1. Hf2RhZn intermetallic [P4/mmm], (110) face, 9.3 Å film: r2SCAN+rVV10+SOC density of states within about 0.2 eV of the Fermi level 0.710 states/eV per atom
2. calcium iridium germanide (CaIr2Ge2) [I4/mmm], neutral vacancy on the Ca sublattice, 25-atom cell, from the pure elements: r2SCAN+SOC (remark: doubtful: it includes the strain energy of another functional's geometry) formation energy 3.39 eV
3. zirconium molybdenum silicide (ZrMoSi) [Pnma], (001) face, 16.3 Å film: HSE06 (remark: doubtful: it includes the strain energy of another functional's geometry) surface energy 2.67 J/m2
4. TiRh8 intermetallic, thin (110)-oriented layer, about 11 Å thick ({100} on the underlying cubic axes), with Ru for the outermost Rh: r²SCAN density of states within about 0.2 eV of the Fermi level 1.295 states/eV per atom